{"compound": "SiMe3(NMe2) adsorbed on Ir(111), with a quarter layer of O in fcc hollows (2×2)", "system": "adsorbed without dissociation, 0.98/nm²", "method": "r2SCAN+rVV10", "remark": "at best metastable, as a reacted form is lower in r2SCAN+rVV10", "closest bonding distance of adsorbate H to surface Ir [Å]": 1.79, "largest change in C-H bond length on adsorption [Å]": 0.140, "largest change in C-N bond length on adsorption [Å]": -0.074, "largest change in Si-N bond length on adsorption [Å]": 0.043}
{"compound": "Al(CH3CH(CH2)CH3)2(acac) adsorbate on the (Al,Ir)-terminated IrAl(110) slab", "system": "acac: acetylacetonate", "method": "rev-vdW-DF2", "shortest interfacial H–Ir bond, adsorbate H to surface Ir [Å]": 1.90, "shortest interfacial C–Ir bond, adsorbate C to surface Ir [Å]": 2.17, "shortest interfacial O–Al bond, adsorbate O to surface Al [Å]": 1.89, "shortest interfacial C–Al bond, adsorbate C to surface Al [Å]": 2.54, "Al-C bond length of the adsorbed species [Å]": 1.98, "longest C-C bond length in the adsorbate [Å]": 1.54}